pristine AlN(10-10), surface N atom (bonded to 3 Al, and to Si of the adsorbate; 0.1 Å above the adsorbate-free surface's top heavy atom) beside intact adsorbed SiH2I2, surface concentration Γ = 1.08 nm⁻²
functional: r2SCAN on r2SCAN+rVV10 geometries
remark: at best metastable, as a reacted form is lower
Bader effective charge of nitrogen in the ground state: -2.36 e
Bader charge on N in the core-hole state, including the charge of the hole: -1.77 e